Compound; Space group; Method; Result
SnSr₂I₆; C2/m; r2SCAN + spin-orbit coupling; "valence spin splitting 0.00 meV; valence spin splitting coefficient α 0.00 eV Å; conduction spin splitting 0.00 meV; conduction spin splitting coefficient α 0.00 eV Å"
Fe₇Ba₂O₁₈; P1̄; r2SCAN+U; "electrons per atom (filled shells, Ba 5p) 5.9; band centre from the valence band top (filled shells, Ba 5p) -10.27 eV; electrons per atom (filled shells, Fe 3d) 5.6; band centre from the valence band top (filled shells, Fe 3d) -5.59 eV; electrons per atom (filled shells, O 2p) 4.9; band centre from the valence band top (filled shells, O 2p) -2.99 eV"
Sn₂AuPd₄Ca; R3̄m; DFT (r2SCAN); resistivity times mean free path along worst axis 28.0 ×10⁻¹⁶ Ω m²
Be₅Rh₆Ta; Immm; DFT (r2SCAN); mean interband ε2 from 800 to 2500 nm 36
ordered Rb₀.₅K₁.₅InCl₃; C2/m; r2SCAN+rVV10; theoretical band gap 3.63 eV
PuSr₂O₄; Pbam; r2SCAN+U; "energy above hull 0.0 meV/atom; density 7.08 g/cm³"
Ga₂InRh₅Ca₂; P4/mbm; DFT (r2SCAN); "colour CIELAB (L*) 77; colour CIELAB (a*) 1; colour CIELAB (b*) 8; colour CIELAB (C*) 8"
PdRhB; Fdd2; DFT (r2SCAN); "width of hyperbolic range 0.00 eV; mean interband ε2 from 800 to 2500 nm 46"